First-principles data

SnHfS4, sheet by HSE06@PBE => electron affinity χ 5.92 eV
BiSbS3, freestanding sheet, -0.8% biaxial strain in its plane by r2SCAN (remark: doubtful) => electron affinity χ 5.18 eV